Cr<sub>3</sub>N<sub>6</sub>NbTa<sub>2</sub> (No. 157) was studied in SCAN (remark: doubtful: it includes the strain energy of another functional's geometry), where its enthalpy of formation equals -0.75 eV/atom.

TaN (P-62m) was studied in PBE, where its enthalpy of formation equals -1.20 eV/atom. In the lab, TaN (phase not stated) shows a formation enthalpy of -58.2 kcal/mol (298 K).

Na6SiTe (P-6m2) was studied in PET-OMat-S (machine-learned potential), where its enthalpy of formation equals -0.27 eV/atom.

AsIn<sub>4</sub>Mg<sub>2</sub>Sb (No. 9) was studied in PET-OMat-S (machine-learned potential), where its enthalpy of formation equals -0.10 eV/atom.

Within PBE+rVV10L, GeSi<sub>14</sub>Sn (No. 8) (remark: doubtful: it includes the strain energy of another functional's geometry) is found to have an enthalpy of formation of 0.05 eV/atom.

Within PBEsol, InLiO<sub>2</sub> (No. 166) is found to have an enthalpy of formation of -1.81 eV/atom.

A nanosheet of S<sub>3</sub>SeSnTa (No. 6) (number of layers: 1) was studied in MACE-MPA-0 (machine-learned potential) (remark: doubtful: it includes the strain energy of another functional's geometry), where its enthalpy of formation equals -0.65 eV/atom.

Ru4Cu3Ag (R-3m) was studied in PBE, where its enthalpy of formation equals 0.38 eV/atom.

CoNi<sub>2</sub>Si<sub>6</sub> (No. 164) was studied in PET-OMat-S (machine-learned potential), where its enthalpy of formation equals -0.41 eV/atom.

B<sub>2</sub>MnV (No. 38) was studied in r2SCAN (remark: doubtful), where its enthalpy of formation equals -0.65 eV/atom.

B<sub>2</sub>H<sub>2</sub>In<sub>2</sub>KO<sub>18</sub>P<sub>4</sub>Rb (No. 1) was studied in PBE, where its enthalpy of formation equals -2.12 eV/atom.

CHf<sub>2</sub>Si (No. 31) was studied in PBEsol, where its enthalpy of formation equals -0.53 eV/atom.